Calculated properties

Calculations on rhombohedral Ti-V-Mn compound Ti2V3Mn (space group No. 166) with r2SCAN yield a density of states within about 0.2 eV of the Fermi energy of 1.191 states/eV per atom.
With PBEsol, we obtain for orthorhombic Pb3SiGe4 (space group No. 38) a density of states within about 0.2 eV of the Fermi energy of 0.198 states/eV per atom, a Voigt–Reuss–Hill shear modulus of 19.84 GPa, a polycrystalline Young's modulus (Hill) of 52.18 GPa, an isotropic Poisson ratio (VRH) of 0.315, an isotropic aggregate VP of 3.289 km/s and a S-wave velocity of the polycrystalline material of 1.710 km/s.
Calculations on rock-salt tin antimonide with PBEsol (remark: without LO-TO splitting) yield a top zone-centre optical mode of 87 cm-1.
Calculations on trigonal barium calcium iron selenide Ba3CaFe2Se9 (space group No. 156) with HSE06 (remark: not the ground state) yield a density of states within about 0.4 eV of the Fermi energy of 0.309 states/eV per atom, a degree of spin polarisation around EF of -0.37 % and a maximum local spin moment of 3.725 μ_B.